When LaRhF6 [R-3] is calculated with r2SCAN meta-GGA, the compression modulus is 17 GPa.
We ran MVS on SrInP [P3m1] and found that its harmonic average of the effective mass of holes over crystal directions is 0.244 m₀.